First-principles data

[DD-PBE0 on HSE06 geometries] wurtzite GaN in P63mc, Ca on Ga's site, charge 0, spin 1/2, about Cs symmetry, nucleus: Ga with 4 N at 1.93 to 1.95 Å, 3.38 Å from the atom with the most spin: ⁶⁹Ga quadrupolar coupling constant CQ = -3.76 MHz, net spin within the atom's Voronoi cell = -0.002 electrons